DFT results

Formula & Symmetry & Method & Remark & Result \\
\hline
InS2Sb3Se2Te2 & Cm, No. 8 & PET-OMat-S+D3(BJ) (machine-learned potential) & - & G_VRH 16.66 GPa; VRH Young's modulus 43.24 GPa; Poisson's ratio (Voigt–Reuss–Hill average) 0.298 \\
FeHfRh2 & P4/mmm, No. 123 & MACE-MPA-0 (machine-learned potential) & not the ground state & G_VRH 75.96 GPa; VRH Young's modulus 202.7 GPa; elastic stiffness c11 270.6 GPa; elastic stiffness c12 153.3 GPa; elastic stiffness c13 181.8 GPa; elastic stiffness c33 259.8 GPa \\
MgPd2V & P4/mmm, No. 123 & PET-OMAD-S (machine-learned potential) & - & G_VRH 66.98 GPa; VRH Young's modulus 173.4 GPa; elastic stiffness c11 230.8 GPa; elastic stiffness c12 76.07 GPa; elastic stiffness c13 115.0 GPa; elastic stiffness c33 192.0 GPa \\
ordered Al0.5Sc0.25Ga0.25N & R3m, No. 160 & PET-OMAD-S+D3(BJ) (machine-learned potential) & - & G_VRH 167.3 GPa; VRH Young's modulus 406.1 GPa; elastic stiffness c11 504.9 GPa; elastic stiffness c12 128.4 GPa; elastic stiffness c13 83.09 GPa; elastic stiffness c33 529.7 GPa \\
ordered Sc0.5In0.25Al0.25N & Cmmm, No. 65 & PET-OMAD-S+D3(BJ) (machine-learned potential) & - & G_VRH 144.0 GPa; VRH Young's modulus 348.4 GPa; Poisson's ratio (Voigt–Reuss–Hill average) 0.209; vL (polycrystal) 8.327 km s⁻¹; isotropic aggregate VS 5.049 km s⁻¹; ΘD (elastic) 756.9 K \\
AgBr6Ca2Li & R3, No. 146 & PET-MAD-S 1.6 (machine-learned potential) & - & G_VRH 10.89 GPa; VRH Young's modulus 28.85 GPa; elastic stiffness c11 39.95 GPa; elastic stiffness c12 20.71 GPa; elastic stiffness c13 20.43 GPa; elastic stiffness c33 43.39 GPa \\
HfTi2Ga & P4/mmm & PET-MAD-S 1.6 (machine-learned potential) & - & G_VRH 45.85 GPa; VRH Young's modulus 119.2 GPa; elastic stiffness c11 137.5 GPa; elastic stiffness c12 87.10 GPa; elastic stiffness c13 78.96 GPa; elastic stiffness c33 131.6 GPa \\
CaO2Zn & I41/amd, No. 141 & DFT (PBEsol) & - & G_VRH 62.15 GPa; VRH Young's modulus 161.3 GPa; elastic stiffness c11 200.3 GPa; elastic stiffness c12 56.61 GPa; elastic stiffness c13 106.3 GPa \\
Sn3TeSeI2 & Cm & DFT-LDA & - & G_VRH 12.10 GPa; VRH Young's modulus 31.13 GPa; Γ-point frequency of the computational cell's topmost phonon branch 154.0 cm⁻¹; energy relative to the composition-weighted average of Sn3Se2I2 and Sn3Te2I2 in their C2/m forms 2.102 meV atom⁻¹; Poisson's ratio (Voigt–Reuss–Hill average) 0.287; vL (polycrystal) 2.645 km s⁻¹ \\
GaNiPtZr & P-6m2, No. 187 & PET-OMat-S (machine-learned potential) & - & G_VRH 55.59 GPa; VRH Young's modulus 149.3 GPa; elastic stiffness c11 231.1 GPa; elastic stiffness c12 136.4 GPa; elastic stiffness c13 103.2 GPa; elastic stiffness c33 277.5 GPa \\
Mg3OsSc2 & P4/mmm, No. 123 & MACE-MPA-0 (machine-learned potential) & - & G_VRH 31.34 GPa; VRH Young's modulus 77.90 GPa; elastic stiffness c11 133.7 GPa; elastic stiffness c12 27.20 GPa; elastic stiffness c13 37.30 GPa; elastic stiffness c33 44.73 GPa \\
ordered Rb0.75K0.25I & Cmmm, No. 65 & PET-OMat-S (machine-learned potential) & - & G_VRH 4.76 GPa; VRH Young's modulus 12.28 GPa; Poisson's ratio (Voigt–Reuss–Hill average) 0.290; vL (polycrystal) 2.219 km s⁻¹; isotropic aggregate VS 1.207 km s⁻¹; ΘD (elastic) 108.1 K \\
PPtY2 & Amm2, No. 38 & PET-OMat-S (machine-learned potential) & - & G_VRH 44.22 GPa; VRH Young's modulus 115.5 GPa; Poisson's ratio (Voigt–Reuss–Hill average) 0.306; vL (polycrystal) 4.523 km s⁻¹; isotropic aggregate VS 2.393 km s⁻¹; ΘD (elastic) 285.4 K \\
Ba2GaNbO6 & Fm-3m & MACE-MPA-0+D3(BJ) (machine-learned potential) & - & G_VRH 83.34 GPa; VRH Young's modulus 211.3 GPa; Poisson's ratio (Voigt–Reuss–Hill average) 0.268; vL (polycrystal) 6.290 km s⁻¹; isotropic aggregate VS 3.542 km s⁻¹; ΘD (elastic) 494.8 K \\
CaF6LiSc & P3, No. 143 & DFT (PBEsol) & - & G_VRH 42.94 GPa; VRH Young's modulus 111.6 GPa; elastic stiffness c11 139.6 GPa; elastic stiffness c12 66.27 GPa; elastic stiffness c13 70.76 GPa \\
AgBe2GaSe4 & I-42m, No. 121 & MACE-MPA-0+D3(BJ) (machine-learned potential) & - & G_VRH 25.35 GPa; VRH Young's modulus 67.51 GPa; elastic stiffness c11 83.38 GPa; elastic stiffness c12 51.53 GPa; elastic stiffness c13 58.29 GPa; elastic stiffness c33 104.9 GPa \\
ordered Al0.25Ga0.75N & Cm, No. 8 & DFT (PBEsol) & - & G_VRH 110.3 GPa; VRH Young's modulus 277.8 GPa; Γ-point frequency of the computational cell's topmost phonon branch 693.5 cm⁻¹; energy relative to the composition-weighted average of AlN and GaN in their P63mc forms 4.530 meV atom⁻¹; Poisson's ratio (Voigt–Reuss–Hill average) 0.259; empirical-model Hv 16.65 GPa \\
ordered In0.2Ga0.8N & I-4m2, No. 119 & DFT (PBEsol) & - & G_VRH 90.23 GPa; VRH Young's modulus 231.1 GPa; elastic stiffness c11 325.9 GPa; elastic stiffness c12 59.12 GPa; elastic stiffness c13 140.2 GPa \\
Cl6In2PbSr & R3, No. 146 & PET-MAD-S 1.6 (machine-learned potential) & - & G_VRH 3.70 GPa; VRH Young's modulus 10.32 GPa; elastic stiffness c11 26.14 GPa; elastic stiffness c12 20.17 GPa; elastic stiffness c13 12.04 GPa; elastic stiffness c33 15.63 GPa \\
MoN2Zr & P-6m2, No. 187 & PET-OMAD-S (machine-learned potential) & - & G_VRH 119.5 GPa; VRH Young's modulus 313.3 GPa; elastic stiffness c11 421.2 GPa; elastic stiffness c12 195.1 GPa; elastic stiffness c13 207.4 GPa; elastic stiffness c33 429.4 GPa \\
Ru2TiY & P4/mmm, No. 123 & PET-OMat-S (machine-learned potential) & - & G_VRH 55.96 GPa; VRH Young's modulus 148.7 GPa; elastic stiffness c11 259.8 GPa; elastic stiffness c12 83.20 GPa; elastic stiffness c13 93.41 GPa; elastic stiffness c33 242.8 GPa \\
ordered YAgSe1.5S0.5 & Cm, No. 8 & PET-OMAD-S (machine-learned potential) & - & G_VRH 18.99 GPa; VRH Young's modulus 50.27 GPa; Γ-point frequency of the computational cell's topmost phonon branch 267.4 cm⁻¹; energy relative to the composition-weighted average of YAgS2 and YAgSe2 in their C2/m forms 4.056 meV atom⁻¹; Poisson's ratio (Voigt–Reuss–Hill average) 0.323; vL (polycrystal) 3.577 km s⁻¹ \\
rhombohedral AlBiO3 & R3c, No. 161 & PET-OMAD-S (machine-learned potential) & - & G_VRH 74.91 GPa; VRH Young's modulus 190.1 GPa; elastic stiffness c11 296.6 GPa; elastic stiffness c12 119.0 GPa; elastic stiffness c13 49.39 GPa; elastic stiffness c33 230.7 GPa \\
Cs2VOF5 & I4mm & MACE-MPA-0 (machine-learned potential) & - & G_VRH 2.69 GPa; VRH Young's modulus 7.52 GPa; elastic stiffness c11 20.40 GPa; elastic stiffness c12 7.51 GPa; elastic stiffness c13 9.65 GPa; elastic stiffness c33 18.53 GPa \\
Ba4CuO6Zn & C2/m, No. 12 & PET-OMat-S (machine-learned potential) & - & G_VRH 34.32 GPa; VRH Young's modulus 89.33 GPa; Poisson's ratio (Voigt–Reuss–Hill average) 0.301; vL (polycrystal) 4.504 km s⁻¹; isotropic aggregate VS 2.401 km s⁻¹; ΘD (elastic) 304.7 K \\
Ga3Ir3Li2MgNi3 & Imm2, No. 44 & PET-OMat-S (machine-learned potential) & - & G_VRH 66.33 GPa; VRH Young's modulus 173.8 GPa; Γ-point frequency of the computational cell's topmost phonon branch 454.3 cm⁻¹; energy relative to the composition-weighted average of MgIrNiGa and LiIrNiGa in their F-43m forms -2.668 meV atom⁻¹; Poisson's ratio (Voigt–Reuss–Hill average) 0.310; vL (polycrystal) 4.739 km s⁻¹ \\
SbAsBi6 & R3m & BLYP+D3(BJ)+SOC & - & G_VRH 15.53 GPa; VRH Young's modulus 40.68 GPa; Poisson's ratio (Voigt–Reuss–Hill average) 0.310; vL (polycrystal) 2.514 km s⁻¹; isotropic aggregate VS 1.320 km s⁻¹; ΘD (elastic) 135.9 K \\
LiPtSnY & F-43m, No. 216 & PET-OMat-S+D3(BJ) (machine-learned potential) & - & G_VRH 59.73 GPa; VRH Young's modulus 150.5 GPa; elastic stiffness c11 159.0 GPa; elastic stiffness c12 77.29 GPa; elastic stiffness c44 77.06 GPa; Poisson's ratio (Voigt–Reuss–Hill average) 0.260 \\
La2ZnSi & Fm-3m & MACE-MPA-0 (machine-learned potential) & - & G_VRH 14.73 GPa; VRH Young's modulus 40.45 GPa; elastic stiffness c11 61.47 GPa; elastic stiffness c12 48.71 GPa; elastic stiffness c44 25.52 GPa; Poisson's ratio (Voigt–Reuss–Hill average) 0.373 \\
GaIr2Mo & P4/mmm, No. 123 & PET-OMat-S (machine-learned potential) & - & G_VRH 121.4 GPa; VRH Young's modulus 313.8 GPa; elastic stiffness c11 475.8 GPa; elastic stiffness c12 128.9 GPa; elastic stiffness c13 177.3 GPa; elastic stiffness c33 358.9 GPa \\
MoN2Zn & P63/mmc, No. 194 & DFT-LDA & - & G_VRH 118.6 GPa; VRH Young's modulus 313.9 GPa; elastic stiffness c11 558.5 GPa; elastic stiffness c12 218.2 GPa; elastic stiffness c13 152.1 GPa \\
ordered Mg0.6Zn0.4S0.6Se0.4 & R3m, No. 160 & PET-OMat-S (machine-learned potential) & - & G_VRH 21.47 GPa; VRH Young's modulus 56.99 GPa; elastic stiffness c11 91.48 GPa; elastic stiffness c12 40.83 GPa; elastic stiffness c13 33.73 GPa; elastic stiffness c33 94.63 GPa \\